{"compound": "alpha-Al2O3", "space_group": "R-3c", "system": "C on O's site next to interstitial Cu, in its lowest form at each charge", "method": "DFT-r2SCAN", "remark": "the supercell may bias an open shell's anisotropy; not checked against measurements", "rate of change of formation energy with (001) in-plane biaxial tensile strain at charge 0 [meV/%]": -278, "minimum ∂E_form/∂ε over orientations, uniaxial tension along [100] with lateral relaxation, charge state 0 [meV/%]": -116, "strain derivative of the defect formation energy for uniaxial stress along [100] (tensile strain positive), charge state 0, maximum over defect orientations [meV/%]": -72}
{"compound": "monoclinic hafnium(IV) oxide", "system": "F-Nb pair (F(O)–Nb(Hf)), lowest-energy configuration for each charge state", "method": "DFT-HSE06", "remark": "the supercell may bias an open shell's anisotropy; not checked against measurements", "dE_f/dε_∥ ((001) biaxial strain, tension positive, charge state +1, EF = E_VBM) [meV/%]": 38, "slope of defect formation energy vs. tensile strain, uniaxial stress along [100], charge +1, Fermi level at the valence band edge [meV/%]": 28}
{"compound": "low quartz (silicon(IV) oxide)", "system": "C-C pair (C(O)–C(O)), lowest-energy configuration for each charge state", "method": "DFT-r2SCAN", "remark": "the supercell may bias an open shell's anisotropy; depends on the cell's size; not checked against measurements", "dE_f/dε_∥ ((001) biaxial strain, tension positive, charge state -1, EF = E_VBM) [meV/%]": 33, "strain sensitivity of the defect formation energy under [100] uniaxial tensile stress, signed minimum over orientations (q = -1, Fermi level at VBM) [meV/%]": -50, "max. dE_f/dε over orientations (uniaxial stress ∥ [100], tensile ε > 0, q = -1, EF = E_VBM) [meV/%]": 68}
{"compound": "ordered Hf0.5Zr0.5O2", "space_group": "Pc", "system": "N-W pair (N(O)–W(Hf)), ordered alloy, ground-state structure in each charge state", "method": "DD-r2SCAN", "remark": "the supercell may bias an open shell's anisotropy; not checked against measurements", "rate of change of formation energy with (001) in-plane biaxial tensile strain at charge 0 [meV/%]": -39, "strain derivative of the defect formation energy under uniaxial tension along [100], charge state 0 [meV/%]": -56}
{"compound": "monoclinic zirconium(IV) oxide", "space_group": "P2_1/c", "system": "Al-Cl pair (Al(Zr)–Cl(O)), lowest-energy configuration for each charge state", "method": "DD-r2SCAN", "remark": "the supercell may bias an open shell's anisotropy; unreliable, as a carrier is only weakly bound; not checked against measurements", "dE_f/dε_∥ ((001) biaxial strain, tension positive, charge state -1, EF = E_VBM) [meV/%]": -5, "slope of defect formation energy vs. tensile strain, uniaxial stress along [100], charge -1, Fermi level at the valence band edge [meV/%]": -81}
{"compound": "beta-Ga2O3", "space_group": "C2/m", "system": "Zr on Ga's site next to interstitial O, in its lowest form at each charge", "method": "DFT-r2SCAN", "remark": "the pair may not be bound; the supercell may bias an open shell's anisotropy; not checked against measurements", "dE_f/dε_∥ ((001) biaxial strain, tension positive, charge state +2, EF = E_VBM) [meV/%]": -249, "slope of defect formation energy vs. tensile strain, uniaxial stress along [100], charge +2, Fermi level at the valence band edge [meV/%]": -17}
{"compound": "hafnium(IV) silicate (HfSiO4)", "space_group": "I4_1/amd", "system": "B-P pair (B(Si)–P(Si)), lowest-energy configuration for each charge state", "method": "DD-r2SCAN", "remark": "the supercell may bias an open shell's anisotropy; not checked against measurements", "dE_f/dε_∥ ((001) biaxial strain, tension positive, charge state +1, EF = E_VBM) [meV/%]": 45, "strain sensitivity of the defect formation energy under [100] uniaxial tensile stress, signed minimum over orientations (q = +1, Fermi level at VBM) [meV/%]": -16, "max. dE_f/dε over orientations (uniaxial stress ∥ [100], tensile ε > 0, q = +1, EF = E_VBM) [meV/%]": 59}
{"compound": "rhombohedral LaAlO3", "space_group": "R-3c", "system": "Sr on La's site next to interstitial H, in its lowest form at each charge", "method": "HSEsol", "remark": "rough, as the host's stress is far from linear; the supercell may bias an open shell's anisotropy; depends on the cell's size; not checked against measurements", "dE_f/dε_∥ ((001) biaxial strain, tension positive, charge state +1, EF = E_VBM) [meV/%]": -79, "strain sensitivity of the defect formation energy under [100] uniaxial tensile stress, signed minimum over orientations (q = +1, Fermi level at VBM) [meV/%]": -74, "max. dE_f/dε over orientations (uniaxial stress ∥ [100], tensile ε > 0, q = +1, EF = E_VBM) [meV/%]": 75}
{"compound": "argutite (germanium(IV) oxide)", "system": "Au-on-Ge substitution (Au(Ge)), lowest-energy configuration for each charge state", "method": "DD-r2SCAN", "remark": "the supercell may bias an open shell's anisotropy; not checked against measurements", "rate of change of formation energy with (001) in-plane biaxial tensile strain at charge 0 [meV/%]": -221, "strain derivative of the defect formation energy under uniaxial tension along [100], charge state 0 [meV/%]": -58}
{"compound": "cassiterite (tin(IV) oxide)", "system": "In-Nb pair (In(Sn)–Nb(Sn)), lowest-energy configuration for each charge state", "method": "HSEsol", "remark": "the supercell may bias an open shell's anisotropy; not checked against measurements", "dE_f/dε_∥ ((001) biaxial strain, tension positive, charge state +1, EF = E_VBM) [meV/%]": -51, "slope of defect formation energy vs. tensile strain, uniaxial stress along [100], charge +1, Fermi level at the valence band edge [meV/%]": -10}
{"compound": "magnesium monoxide (MgO)", "space_group": "Fm-3m", "system": "Sc-vacancy pair (Sc(Mg)–Vac(O)), lowest-energy configuration for each charge state", "method": "DFT-r2SCAN", "remark": "the supercell may bias an open shell's anisotropy; not checked against measurements", "(dE_f/dε_∥)_min over orientations, (001) biaxial strain, tension positive, q = 0 [meV/%]": -137, "(dE_f/dε_∥)_max over orientations, (001) biaxial strain, tension positive, q = 0 [meV/%]": -69, "minimum ∂E_form/∂ε over orientations, uniaxial tension along [110] with lateral relaxation, charge state 0 [meV/%]": -65, "strain derivative of the defect formation energy for uniaxial stress along [110] (tensile strain positive), charge state 0, maximum over defect orientations [meV/%]": -33}
{"compound": "fluorite calcium difluoride", "system": "Y-vacancy pair (Y(Ca)–Vac(Ca)), lowest-energy configuration for each charge state", "method": "DFT-r2SCAN", "remark": "the supercell may bias an open shell's anisotropy; not checked against measurements", "(dE_f/dε_∥)_min over orientations, (001) biaxial strain, tension positive, q = 0 [meV/%]": -98, "(dE_f/dε_∥)_max over orientations, (001) biaxial strain, tension positive, q = 0 [meV/%]": -10, "minimum ∂E_form/∂ε over orientations, uniaxial tension along [110] with lateral relaxation, charge state 0 [meV/%]": -28, "strain derivative of the defect formation energy for uniaxial stress along [110] (tensile strain positive), charge state 0, maximum over defect orientations [meV/%]": -2}